Computed values

clean W(110), surface W atom (bonded to 10 W, and to 2 C of the adsorbate; 0.1 Å above the adsorbate-free surface's top heavy atom; one of 2 alike) beside the adsorbed product of the step CoCp2 → Co(C5H5)* + C5H5*, coverage 0.88 per nm² / PBEsol ΔSCF on r2SCAN+rVV10 geometries (remark: its lab check passed, but had no case like this; the product may have lower forms) / binding energy of the W 4f7/2 photoemission line (zero at the Fermi level, calibrated using one measured line) 31.26 eV / W 4f7/2 core-level shift with respect to the substrate line -0.13 eV